| Crystal | Symmetry | System | Theory | Remark | Result |
|---|---|---|---|---|---|
| Ge4HfSc | Amm2 | - | r2SCAN with the coupling to phonons | - | γ (r2SCAN) 4.78 mJ/(mol K²) |
| MgMoSe4Ti | Cm | - | r2SCAN | - | calculated bandgap energy 0.00 eV |
| RhZn6 | C2/c | - | r2SCAN, for the best-conducting or the mean polarisation | above a zero of ε1 at 2.02 eV that is too damped to count | energy of the lowest-lying plasmon mode for the most conducting or the mean polarization 14.50 eV |
| AsGa6 | R-3m | temperature: 300 | Boltzmann equation in r2SCAN | without scattering by electrons; metallic, and in good metals electrons carry most of the heat; the lattice part leaves out scattering by electrons, so may be too high | r²SCAN-calculated mean κph at room temperature 2.79 W/m-K; lattice thermal conductivity along the least conductive direction at room temperature (BTE, r2SCAN) 2.11 W/m-K; r2SCAN Boltzmann-transport lattice thermal conductivity anisotropy (highest/lowest direction) at room temperature 1.49 |
| Nb2O7Sn2(11-1) slab | C2/m | - | r2SCAN | - | specific surface energy 0.28 J m⁻² |
| FGd4Na5O16Si4(110) slab | I-4 | - | r2SCAN | - | specific surface energy 0.99 J m⁻² |
| ordered Cs1.5Na0.5S | Ibam | - | strained cells' levels (r2SCAN, without spin-orbit coupling) | - | CBM deformation potential E_def 2.0 eV |
| Cd2OTe | I-42d | - | HSE06+D3 | - | enthalpy of formation -0.67 eV per atom |
| Ca2Cd3Se4S | I-4m2 | - | HSE06 | - | net magnetic moment μ 0.00 μ_B/atom |
| Na10Sn12Sr | I-43m | - | r2SCAN+rVV10 | - | net magnetic moment μ 0.00 μ_B/atom |
| Ca7N2Sb3 | I4/mmm | - | r2SCAN | - | width of the photon-energy interval showing hyperbolic behaviour 0.00 eV; C* 11; lightness L* 54; a* value -2; CIE b* -11; minimum plasma energy over polarizations 1.41 eV |
| GaAlN2 | P3m1 | temperature: 300, carriers: electrons, doping: 19 | r2SCAN | - | electron drift mobility along the second-best axis at room temperature from AMSET 1121 cm²/(V s); relative contribution of polar optical phonons to electron scattering in the pure crystal at room temperature 68 %; Fröhlich scattering rate for electrons in the pristine material at room temperature 4.3 per ps; AMSET carrier mobility at an n-type doping level of 10¹⁹ cm⁻³ and T = 300 K 238 cm²/(V s); electron conductivity σn at room temperature (10¹⁹ electrons/cm³, AMSET) 382 S/cm; maximum n-type power factor along the best axis at room temperature (AMSET) 6.9 μW/(cm K²) |
| FeGaTa4 | P4/mcc | - | r2SCAN | - | net magnetic moment μ 0.00 μ_B/atom |
| Ag3Hg2In3Te8 | P-4 | - | r2SCAN+rVV10 | - | density 6.40 g/cm^3; energy relative to the most stable decomposition products 2 meV/atom; energy of cohesion 2.70 eV per atom |
| Ba2InO | Cmcm | - | r2SCAN+rVV10 | - | intermediate-to-maximum principal plasma frequency ratio 0.38; α_sol (flat surface) 53 %; luminous transmittance in daylight (200 nm film) 0.00 %; quasi-static Q_LSPR (−ε1/ε2) at 555 nm 0.18; reflectivity at 555 nm 49 %; reflectance difference between polarizations at 555 nm 18 points |
| BGa7N8 | Cm | - | HSE06 | - | calculated bandgap energy 3.40 eV |